First-principles data

compound & symmetry & case & theory & remark & result & expt. \\
\hline
CaY2SnO6 & R3 & - & DFT-PBEsol & without LO-TO splitting & ω$_{max}$(Γ) 584 cm-1 & - \\
rutile SnO2 & P42/mnm & +3% biaxial strain in the (100) plane, other dimensions held & DFT-HSE06 & without LO-TO splitting & ω$_{max}$(Γ) 707 cm-1 & unstrained SnO2 (rutile, P42/mnm): highest zone-centre phonon = 776 cm⁻¹ (B2g Raman) \\
monoclinic Pb$_4$ZnCuO$_6$ (lead zinc copper oxide) & C2/m & - & DFT-PBEsol & - & lowest optical phonon frequency at Γ (imaginary shown as negative) -140.7 cm-1 & - \\
tetragonal CsK$_2$BiO$_4$ (cesium potassium bismuth oxide) & I-42m & under an applied pressure of 5 GPa & DFT (LDA) & - & V/N 18.8 Å³ per atom & - \\